Computed values

Crystal; Space group; System; Theory; Mean outward shift of the defect site's first shell of neighbours [Å]; Largest shift of a host atom [Å]
kesterite-type SnZnCu2S4; -; neutral Sn antisite on the S site (Sn_S), simulation box of 32 atoms; PBE; 0.247; 0.505
TiHf4S2Se8; P3m1; neutral Ti antisite on the Hf site (Ti_Hf) (site 1 of 4), simulation box of 45 atoms; r²SCAN+D3(BJ); -0.074; 0.081
CaCN2; C2/m; neutral vacant Ca site (Va_Ca), (0001)-oriented, in-plane biaxial strain of -0.5%, supercell size 32 atoms; PBEsol; 0.243; 0.251
CsSi; Cmcm; neutral vacant Cs site (Va_Cs), simulation box of 36 atoms; PBEsol; -0.034; 0.278
W3MoSi8; P2/m; neutral W-on-Si antisite (site 3 of 4), 24-atom cell; r2SCAN; 0.023; 0.087
tsumoite (BiTe); -; neutral Te antisite on the Bi site (Te_Bi) (site 3 of 3), simulation box of 36 atoms; PBE+D3(BJ); 0.064; 0.066
Ta2O5; Cmmm; neutral Ta vacancy, 28-atom cell; PBEsol; -0.096; 1.276
ordered AlP0.75As0.25; Pm; neutral vacant As site (Va_As) (site 1 of 2), simulation box of 32 atoms; PBEsol; -0.270; 0.384
MnS; R-3m; neutral Mn vacancy, 28-atom cell; PBEsol; 0.110; 0.140
PdPtSe2S2; P-1; neutral Pd antisite on the Pt site (Pd_Pt) (site 2 of 2), simulation box of 24 atoms; rev-vdW-DF2; 0.011; 0.029
MgZnO2; P3m1; neutral Zn vacancy (site 1 of 3), 36-atom cell; PBEsol; 0.270; 0.393
ordered In0.5Ga0.5Sb; P1; neutral Ga antisite on the Sb site (Ga_Sb) (next to 3 Ga and 1 In), simulation box of 36 atoms; r2SCAN; -0.189; 0.223